DFT results

Within HSE06, K₂PtS₂ [Cmc2₁, #36] (pressure: 4 GPa) is found to have a calculated smallest direct gap of 2.994 eV. Ga₂Se₂S [Cm, #8] (-4.5% (100) biaxial strain) was studied in PBE0+SOC, where its calculated smallest direct gap equals 2.610 eV. Within RS-DDH, LuScO₃ [P2₁/m, #11] is found to have a calculated smallest direct gap of 6.350 eV. Li₃PSe₄ [Pmn2₁, #31] was studied in HSE06, where its calculated smallest direct gap equals 3.024 eV. CdCN₂ [I4̄2d, #122] (+0.75% (100) biaxial strain) was studied in HSE06, where its calculated smallest direct gap equals 4.101 eV, its energy relative to the unstrained cell equals 0.409 meV/atom and its mean in-plane stress, positive in tension equals 0.518 GPa. Within r2SCAN, TiSnPtS₆ [R3, #146] is found to have a calculated smallest direct gap of 1.074 eV. Sc₂TlO₄F [C2/m, #12] was studied in PBEsol, where its calculated smallest direct gap equals 1.848 eV. orthorhombic Cd₂SnO₄ was studied in GW (G0W0 from r2SCAN), where its calculated smallest direct gap equals 1.756 eV.